compound & system & functional & remark & result \\
\hline
GaAs:Sn (F-43m, [Sn] = 1.4×10²¹ cm⁻³, 6.25% of the Ga sublattice) & regularly spaced neutral dopants, constrained to the pristine r2SCAN cell, no SO coupling & LAK on r2SCAN geometries & the same calculation in HSE06 missed its lab check & calculated carrier-induced bandgap shift at matched electron density (undoped host, uniform neutralising background) -0.011 eV \\
As-doped 4H-SiC (P6₃mc, 1.3×10²¹ cm⁻³, 2.78% of Si sites substituted) & neutral impurity under periodic boundary conditions, cubic-like (k) site surrounded by 4 C, site-symmetry group 3m, cell held at the undoped r2SCAN lattice, without spin-orbit coupling & HSE06 on r2SCAN geometries & this method missed its lab check; another form is close in energy, and other methods may prefer it & calculated carrier-induced bandgap shift at matched electron density (undoped host, uniform neutralising background) -0.046 eV; conductivity effective mass of the undoped host with an equal electron concentration in jellium 0.427 m_0; intraband plasma frequency of the pure host at equal electron doping with a homogeneous neutralizing background 2.08 eV \\
P-4m2 Si$_3$Ge with 3.8×10²⁰ In atoms/cm³ occupying 1.04% of the Si positions & ordered alloy, periodic array of neutral dopants, site beside 2 Si and 2 Ge, at the undoped r2SCAN lattice, site symmetry mm2, no spin-orbit coupling & DFT (r2SCAN) & the same calculation in HSE06 missed its lab check; another form is close in energy, and other methods may prefer it & calculated carrier-induced bandgap shift at matched hole density (undoped host, uniform neutralising background) 0.008 eV; m*$_{opt}$ (undoped host + jellium, same hole concentration) 0.324 m_0; unscreened plasma energy of the undoped host at the same hole concentration with a jellium background 1.27 eV \\
SiGe (F-43m) with Sb on 1.56% of the Ge sites (3.7×10²⁰ cm⁻³) & ordered alloy, periodic array of neutral dopants, at the undoped r2SCAN lattice, no spin-orbit coupling & DFT (r2SCAN) & the same calculation in HSE06 missed its lab check & calculated carrier-induced bandgap shift at matched electron density (undoped host, uniform neutralising background) -0.004 eV; conductivity effective mass of the undoped host with an equal electron concentration in jellium 0.333 m_0; intraband plasma frequency of the pure host at equal electron doping with a homogeneous neutralizing background 1.23 eV \\
Sb-doped 3C-SiC (F-43m) with 3.12% of the Si sites substituted (1.5×10²¹ cm⁻³) & regularly spaced neutral dopants, constrained to the pristine r2SCAN cell, no SO coupling & DFT (r2SCAN) & the same calculation in HSE06 missed its lab check & calculated carrier-induced bandgap shift at matched electron density (undoped host, uniform neutralising background) -0.013 eV; conductivity effective mass of the undoped host with an equal electron concentration in jellium 0.371 m_0; intraband plasma frequency of the pure host at equal electron doping with a homogeneous neutralizing background 2.37 eV \\
4H-SiC (space group P6₃mc) with 0.781% of the C atoms replaced by P (3.8×10²⁰ cm⁻³) & neutral impurity under periodic boundary conditions, cubic-like (k) site surrounded by 4 Si, site-symmetry group 3m, cell held at the undoped r2SCAN lattice, without spin-orbit coupling & LAK on r2SCAN geometries & the same calculation in HSE06 missed its lab check; another form is close in energy, and other methods may prefer it & calculated carrier-induced bandgap shift at matched electron density (undoped host, uniform neutralising background) -0.009 eV; conductivity effective mass of the undoped host with an equal electron concentration in jellium 0.421 m_0; intraband plasma frequency of the pure host at equal electron doping with a homogeneous neutralizing background 1.11 eV \\
Si:Ga (Fd-3m, [Ga] = 7.7×10²⁰ cm⁻³, 1.56% of Si sites) & regularly spaced neutral dopants, constrained to the pristine r2SCAN cell, no SO coupling & LAK on r2SCAN geometries & the same calculation in HSE06 missed its lab check & calculated carrier-induced bandgap shift at matched hole density (undoped host, uniform neutralising background) 0.016 eV; m*$_{opt}$ (undoped host + jellium, same hole concentration) 0.382 m_0; unscreened plasma energy of the undoped host at the same hole concentration with a jellium background 1.67 eV \\
SnO2 (P42/mnm) with As on 6.25% of the Sn sites (1.7×10²¹ cm⁻³) & periodic array of neutral dopants, at the undoped r2SCAN lattice, no spin-orbit coupling & HSE06 on r2SCAN geometries & this method missed its lab check & calculated carrier-induced bandgap shift at matched electron density (undoped host, uniform neutralising background) -0.156 eV; upward shift of the absorption onset energy (pristine host, same electron density, uniform neutralising background) 1.752 eV; conductivity effective mass of the undoped host with an equal electron concentration in jellium 0.418 m_0; intraband plasma frequency of the pure host at equal electron doping with a homogeneous neutralizing background 2.38 eV \\
SnO2 (P42/mnm) with H on 3.12% of the O sites (1.7×10²¹ cm⁻³) & periodic array of neutral dopants, at the undoped r2SCAN lattice, no spin-orbit coupling & TASK on r2SCAN geometries & the same calculation in HSE06 missed its lab check & calculated carrier-induced bandgap shift at matched electron density (undoped host, uniform neutralising background) -0.030 eV; upward shift of the absorption onset energy (pristine host, same electron density, uniform neutralising background) 1.717 eV; conductivity effective mass of the undoped host with an equal electron concentration in jellium 0.456 m_0; intraband plasma frequency of the pure host at equal electron doping with a homogeneous neutralizing background 2.28 eV \\
Si3Ge (P-4m2) with P on 1.56% of the Ge sites (1.9×10²⁰ cm⁻³) & ordered alloy, periodic array of neutral dopants, at the undoped r2SCAN lattice, no spin-orbit coupling & TASK on r2SCAN geometries & the same calculation in HSE06 missed its lab check & calculated carrier-induced bandgap shift at matched electron density (undoped host, uniform neutralising background) -0.008 eV \\
InGaZnO$_4$ (R3m) containing 3.1×10²¹ cm⁻³ of Si_In defects (25% of In sites) & periodically doped crystal, Ga and Zn segregated by layer, neutral dopants, cell held at the pristine r2SCAN size and shape, no spin-orbit interaction & LAK on r2SCAN geometries & the same calculation in HSE06 missed its lab check & calculated carrier-induced bandgap shift at matched electron density (undoped host, uniform neutralising background) 0.034 eV; upward shift of the absorption onset energy (pristine host, same electron density, uniform neutralising background) 2.003 eV; conductivity effective mass of the undoped host with an equal electron concentration in jellium 0.644 m_0; intraband plasma frequency of the pure host at equal electron doping with a homogeneous neutralizing background 2.56 eV \\
P-4m2 Si$_3$Ge with 7.5×10²⁰ In atoms/cm³ occupying 6.25% of the Ge positions & ordered alloy, neutral dopants in a periodic supercell, undoped r2SCAN lattice parameters, without SOC & HSE06 on r2SCAN geometries & this method missed its lab check & calculated carrier-induced bandgap shift at matched hole density (undoped host, uniform neutralising background) -0.022 eV; m*$_{opt}$ (undoped host + jellium, same hole concentration) 0.343 m_0; unscreened plasma energy of the undoped host at the same hole concentration with a jellium background 1.74 eV \\
SiGe (F-43m) with Ga replacing 0.926% of the Si atoms (2.2×10²⁰ cm⁻³) & ordered alloy, neutral dopants in a periodic supercell, undoped r2SCAN lattice parameters, without SOC & LAK on r2SCAN geometries & the same calculation in HSE06 missed its lab check & calculated carrier-induced bandgap shift at matched hole density (undoped host, uniform neutralising background) 0.004 eV; m*$_{opt}$ (undoped host + jellium, same hole concentration) 0.305 m_0; unscreened plasma energy of the undoped host at the same hole concentration with a jellium background 0.991 eV \\
Ge:Tl (Fd-3m, [Tl] = 3.4×10²⁰ cm⁻³, 0.781% of Ge sites) & periodically repeated neutral dopants, lattice constants fixed at the undoped r2SCAN values, no SOC, L-point conduction band edge & LAK on r2SCAN geometries & the same calculation in HSE06 missed its lab check & calculated carrier-induced bandgap shift at matched hole density (undoped host, uniform neutralising background) 0.002 eV; upward shift of the absorption onset energy (pristine host, same hole density, uniform neutralising background) 0.408 eV; m*$_{opt}$ (undoped host + jellium, same hole concentration) 0.279 m_0; unscreened plasma energy of the undoped host at the same hole concentration with a jellium background 1.30 eV \\
titanium-doped In$_2$O$_3$ (Ia-3) with [Ti_In] = 1.9×10²¹ cm⁻³ (6.25% of that sublattice) & ordered neutral dopants, site CN = 6 (O neighbors), undoped-host lattice (r2SCAN), site sym. 2, w/o SOC & LAK on r2SCAN geometries & the same calculation in HSE06 missed its lab check; another form is close in energy, and other methods may prefer it & calculated carrier-induced bandgap shift at matched electron density (undoped host, uniform neutralising background) -0.014 eV; upward shift of the absorption onset energy (pristine host, same electron density, uniform neutralising background) 1.671 eV; conductivity effective mass of the undoped host with an equal electron concentration in jellium 0.462 m_0; intraband plasma frequency of the pure host at equal electron doping with a homogeneous neutralizing background 2.39 eV \\
tin-doped In$_2$O$_3$ (Ia-3) with [Sn_In] = 1.9×10²¹ cm⁻³ (6.25% of that sublattice) & ordered neutral dopants, site CN = 6 (O neighbors), undoped-host lattice (r2SCAN), site sym. -3, w/o SOC & HSE06 on r2SCAN geometries & this method missed its lab check; another form is close in energy, and other methods may prefer it & calculated carrier-induced bandgap shift at matched electron density (undoped host, uniform neutralising background) -0.203 eV; upward shift of the absorption onset energy (pristine host, same electron density, uniform neutralising background) 1.597 eV; conductivity effective mass of the undoped host with an equal electron concentration in jellium 0.428 m_0; intraband plasma frequency of the pure host at equal electron doping with a homogeneous neutralizing background 2.48 eV \\
InP (F-43m) with Te replacing 1.56% of the P atoms (3.1×10²⁰ cm⁻³) & ordered doping with neutral centers, lattice parameters constrained to undoped r2SCAN+rVV10 values, excluding spin-orbit coupling & TASK on r2SCAN geometries & the same calculation in HSE06 missed its lab check & calculated carrier-induced bandgap shift at matched electron density (undoped host, uniform neutralising background) -0.012 eV \\
InP:Mg (F-43m, [Mg] = 1.2×10²¹ cm⁻³, 6.25% of the In sublattice) & ordered doping with neutral centers, lattice parameters constrained to undoped r2SCAN+rVV10 values, excluding spin-orbit coupling & DFT (r2SCAN) & the same calculation in HSE06 missed its lab check & calculated carrier-induced bandgap shift at matched hole density (undoped host, uniform neutralising background) 0.024 eV; upward shift of the absorption onset energy (pristine host, same hole density, uniform neutralising background) 0.541 eV; m*$_{opt}$ (undoped host + jellium, same hole concentration) 0.547 m_0; unscreened plasma energy of the undoped host at the same hole concentration with a jellium background 1.76 eV \\
Ge (Fd-3m) with Sb on 0.781% of the Ge sites (3.4×10²⁰ cm⁻³) & periodic array of neutral dopants, at the undoped r2SCAN lattice, no spin-orbit coupling, conduction band edge taken at L & HSE06 on r2SCAN geometries & this method missed its lab check; the band edge that is followed isn't the host's outermost in this method & calculated carrier-induced bandgap shift at matched electron density (undoped host, uniform neutralising background) -0.015 eV \\
Ga-site-doped GaN (P63mc, [Sn]/([Sn]+[Ga]) = 6.25%, N_Sn = 2.7×10²¹ cm⁻³) & regularly spaced neutral dopants, constrained to the pristine r2SCAN cell, no SO coupling & DFT (r2SCAN) & the same calculation in HSE06 missed its lab check & calculated carrier-induced bandgap shift at matched electron density (undoped host, uniform neutralising background) -0.053 eV; upward shift of the absorption onset energy (pristine host, same electron density, uniform neutralising background) 2.169 eV; conductivity effective mass of the undoped host with an equal electron concentration in jellium 0.637 m_0; intraband plasma frequency of the pure host at equal electron doping with a homogeneous neutralizing background 2.44 eV \\
3C-SiC (F-43m) at a substitutional As doping level of 7.6×10²⁰/cm³ (1.56% of C sites) & regularly spaced neutral dopants, constrained to the pristine r2SCAN cell, no SO coupling & TASK on r2SCAN geometries & the same calculation in HSE06 missed its lab check & calculated carrier-induced bandgap shift at matched electron density (undoped host, uniform neutralising background) -0.023 eV; conductivity effective mass of the undoped host with an equal electron concentration in jellium 0.321 m_0; intraband plasma frequency of the pure host at equal electron doping with a homogeneous neutralizing background 1.80 eV \\
GaAs:Cd (F-43m, [Cd] = 1.4×10²¹ cm⁻³, 6.25% of the Ga sublattice) & regularly spaced neutral dopants, constrained to the pristine r2SCAN cell, no SO coupling & LAK on r2SCAN geometries & the same calculation in HSE06 missed its lab check & calculated carrier-induced bandgap shift at matched hole density (undoped host, uniform neutralising background) 0.001 eV; upward shift of the absorption onset energy (pristine host, same hole density, uniform neutralising background) 0.626 eV; m*$_{opt}$ (undoped host + jellium, same hole concentration) 0.456 m_0; unscreened plasma energy of the undoped host at the same hole concentration with a jellium background 2.04 eV \\
InP (F-43m) with Ge replacing 3.12% of the P atoms (6.1×10²⁰ cm⁻³) & ordered doping with neutral centers, lattice parameters constrained to undoped r2SCAN+rVV10 values, excluding spin-orbit coupling & TASK on r2SCAN geometries & the same calculation in HSE06 missed its lab check & calculated carrier-induced bandgap shift at matched hole density (undoped host, uniform neutralising background) 0.015 eV; upward shift of the absorption onset energy (pristine host, same hole density, uniform neutralising background) 0.343 eV; m*$_{opt}$ (undoped host + jellium, same hole concentration) 0.500 m_0; unscreened plasma energy of the undoped host at the same hole concentration with a jellium background 1.30 eV \\
ZnO (space group P6_3mc) doped with 8.8×10²⁰ cm⁻³ of Hf replacing 2.08% of the Zn atoms & regularly spaced neutral dopants, constrained to the pristine r2SCAN cell, no SO coupling & LAK on r2SCAN geometries & the same calculation in HSE06 missed its lab check & calculated carrier-induced bandgap shift at matched electron density (undoped host, uniform neutralising background) -0.015 eV; upward shift of the absorption onset energy (pristine host, same electron density, uniform neutralising background) 1.605 eV; conductivity effective mass of the undoped host with an equal electron concentration in jellium 0.519 m_0; intraband plasma frequency of the pure host at equal electron doping with a homogeneous neutralizing background 2.16 eV \\